Within transition-state theory on rev-vdW-DF2//r2SCAN+rVV10, the reaction O-SiH3* + iPrOH → O-SiH2(OiPr)* + H2 (co-reactant's ligand exchange; following O-H* + SiH3(NiPr2) → O-SiH3* + HNiPr2; the grafted Si is bonded to one O of the surface) on α-cristobalite SiO₂(101) surface with 4.9 single silanol groups/nm² (1.63 nm² supercell) (remark: r2SCAN+rVV10 missed its lab check on barriers; a higher saddle may lie on the way) is found to have a log10 of the barrier-crossing rate in s⁻¹ per vacant site from the gas phase at 100 °C and 1 Torr of -6.0, a log10 of the barrier-crossing rate in s⁻¹ per vacant site from the gas phase at 200 °C and 1 Torr of -4.9, a log10 of the barrier-crossing rate in s⁻¹ per vacant site from the gas phase at 300 °C and 1 Torr of -4.1, a log10 of the barrier-crossing rate in s⁻¹ per vacant site from the gas phase at 400 °C and 1 Torr of -3.6, a base-10 log of the elementary-step rate constant, in s⁻¹, from the adsorbed initial state at 100 °C of -4.5 and a base-10 log of the elementary-step rate constant, in s⁻¹, from the adsorbed initial state at 200 °C of -1.2.
The etch step (*Si)(*SiH)2SiH + NF2(g) → (*Si)(*SiH)2Si• + NHF2(g) (NF2• taking H) on Si(110) with a single hydrogen atom chemisorbed on each first-layer silicon atom (1.25 nm² surface cell) was studied in transition-state theory on HSE06-D3(BJ)//r2SCAN+rVV10 with a CCSD(T) cluster correction (remark: this method missed its lab check on barriers; semilocal DFT tends to lower or remove radicals' barriers), where its log₁₀ of the barrier-crossing rate (s⁻¹ per free site) from the gas phase at 25 °C and 1 Torr equals -7.8, its log₁₀ of the barrier-crossing rate (s⁻¹ per free site) from the gas phase at 250 °C and 1 Torr equals -3.3, its log₁₀ of the barrier-crossing rate (s⁻¹ per free site) from the gas phase at 600 °C and 1 Torr equals -0.7 and its log base 10 of the per-second reaction rate constant of the adsorbed species at 25 °C equals 0.8.
Within transition-state theory on rev-vdW-DF2//r2SCAN+rVV10, the reaction AsH3(g) + H* → AsH2* + H2(g) (exchange with a surface group; the two bonds swap partners) at a surface Ge atom on H-covered Ge(001)-2×1 (2.56 nm² cell) (remark: not checked against measurements) is found to have a log10 r (r in s⁻¹ per free site), from the gas phase at 1 Torr and 300 °C of -9.7, a log10 r (r in s⁻¹ per free site), from the gas phase at 1 Torr and 400 °C of -7.7, a log10 r (r in s⁻¹ per free site), from the gas phase at 1 Torr and 500 °C of -6.3 and a log10[k(300 °C)/s⁻¹], starting from the adsorbed state of -1.3.
Within transition-state theory on ωB97M-V//r2SCAN+rVV10, the reaction H2S(g) → SH* + H* (dissociative adsorption; SH goes to the Ga atom and H to the As atom) at two bonded surface atoms (bare Ga and bare As) on clean GaAs(110) surface (1.35 nm² surface cell) (remark: r2SCAN+rVV10 missed its lab check on barriers) is found to have a log10 r (r in s⁻¹ per free site), from the gas phase at 1 Torr and 400 °C of -1.0, a log10 r (r in s⁻¹ per free site), from the gas phase at 1 Torr and 550 °C of -0.3, a log10 r (r in s⁻¹ per free site), from the gas phase at 1 Torr and 700 °C of 0.1, a log10[k(400 °C)/s⁻¹], starting from the adsorbed state of 4.6, a log10[k(550 °C)/s⁻¹], starting from the adsorbed state of 6.1 and a log10[k(700 °C)/s⁻¹], starting from the adsorbed state of 7.2.
Within transition-state theory on RPBE//r2SCAN+rVV10, the reaction N-ZrCl(NH2)2* + NH3 → N-Zr(NH2)3* + HCl (co-reactant's ligand exchange; following N-H* + ZrCl4 → N-ZrCl3* + HCl and then N-ZrCl3* + NH3 → N-ZrCl2(NH2)* + HCl and then N-ZrCl2(NH2)* + NH3 → N-ZrCl(NH2)2* + HCl; the grafted Zr is bonded to one N and three NH2 of the surface) on β-Si₃N₄(0001) terminated with 6.0 NH₂ and 6.0 NH groups per nm² (1.50 nm² supercell) (remark: r2SCAN+rVV10 missed its lab check on barriers; the products lie above the transition state) is found to have a log10 of the barrier-crossing rate in s⁻¹ per vacant site from the gas phase at 100 °C and 1 Torr of -9.1, a log10 of the barrier-crossing rate in s⁻¹ per vacant site from the gas phase at 200 °C and 1 Torr of -6.6, a log10 of the barrier-crossing rate in s⁻¹ per vacant site from the gas phase at 300 °C and 1 Torr of -5.0, a log10 of the barrier-crossing rate in s⁻¹ per vacant site from the gas phase at 400 °C and 1 Torr of -3.8 and a base-10 log of the elementary-step rate constant, in s⁻¹, from the adsorbed initial state at 100 °C of -1.4.
The etch step (*Ge)(*Si)(*SiH)GeH + H2O(g) → (*Ge)(*SiH)GeH(OH) + *SiH (H2O breaking the Ge-Si back bond) on H-covered Si₀.₅Ge₀.₅(100) surface (2×1, 1 H on each dimer atom) (at the Ge initially bonded to H (1.54 Å), Si (2.40 Å), Si (2.46 Å) and Ge (2.44 Å), breaking its 2.40 Å bond, 1.22 nm² cell) was studied in transition-state theory on HSE06-D3(BJ)//r2SCAN+rVV10 (remark: r2SCAN+rVV10 missed its lab check on barriers; one random arrangement of the alloy), where its log₁₀ of the barrier-crossing rate (s⁻¹ per free site) from the gas phase at 25 °C and 1 Torr equals -25.4, its log₁₀ of the barrier-crossing rate (s⁻¹ per free site) from the gas phase at 250 °C and 1 Torr equals -13.5, its log₁₀ of the barrier-crossing rate (s⁻¹ per free site) from the gas phase at 600 °C and 1 Torr equals -7.1, its log base 10 of the per-second reaction rate constant of the adsorbed species at 25 °C equals -19.5 and its log base 10 of the per-second reaction rate constant of the adsorbed species at 250 °C equals -6.5.